DFT results

Ga4TeS3H4 (#1) / HISS (remark: doubtful: it includes the strain energy of another functional's geometry) / ΔE_mix vs. P1 GaSH and P1 GaTeH 28.59 meV atom⁻¹